Calculated properties

formula; symmetry; experiment; functional; formation energy [eV per atom]
cubic Cs2AgAu; Fm-3m; -; DFT (r2SCAN); -0.1
orthorhombic ScRuSn2; Pnnm; -; DFT (r2SCAN); -0.5
tetragonal FeGa2Sn; P4_2/mnm; -; DFT (r2SCAN); 0.1
C14 zirconium dialuminide; -; formation enthalpy = -40.8 kcal/mol (298 K); DFT-PBEsol; -0.5
monoclinic Fe2MoO6; Cc; -; r2SCAN+U; -1.7
orthorhombic Nb4As3; Cmcm; -; DFT (r2SCAN); -0.7
orthorhombic GeW2O6; Cmcm; -; DFT (r2SCAN); -2.0
monoclinic Ru3O4; P2_1/c; -; DFT (r2SCAN); -0.9
PtSc2S4; P-1; -; r2SCAN+rVV10; -1.7
triclinic (NO2)2Zr4(NO3)(PO4)2(OH)F10; P1; -; DFT (r2SCAN); -2.4
orthorhombic YAl3O6; Pmc2_1; -; DFT (r2SCAN); -3.3
Ni2GaAlS5; C2/m; -; r2SCAN+rVV10; -0.8
orthorhombic AgAlTi2O6; Immm; -; DFT (r2SCAN); -2.8
tetragonal ZrMo2O6; P4_2/mnm; -; DFT (r2SCAN); -2.5
LaYIrO5; C2/m; -; DFT (r2SCAN); -2.6
monoclinic ZnMo2O7; C2/c; -; DFT (r2SCAN); -2.0
hexagonal TiVN2; P6_3/mmc; -; DFT (r2SCAN); -1.6
monoclinic TiIr3O8; P2; -; DFT-PBEsol; -1.3
CuZn3O3; Pmm2; -; DFT (r2SCAN); -1.3
monoclinic Sb3S4; P2_1/c; -; r2SCAN+rVV10; -0.3
NbMoMn3P5; P-6m2; -; r2SCAN+rVV10; -0.7
orthorhombic SrHf2O5; Immm; -; DFT (r2SCAN); -3.5
hexagonal Nb4VN6; P-6c2; -; DFT-PBEsol; -1.2
orthorhombic MnGeS3; C222_1; -; DFT (r2SCAN); -0.7